First-principles data

A neutral nitrogen vacancy in CN<sub>2</sub>Nb<sub>3</sub> (#187) (24-site supercell) was studied in PBE, where its density of states N(E) averaged over approximately E<sub>F</sub> ± 0.4 eV equals 0.370 states/eV per atom. As<sub>2</sub>FeMnNa (#67) was studied in r2SCAN, where its net magnetic moment μ equals 0.81 μB per atom.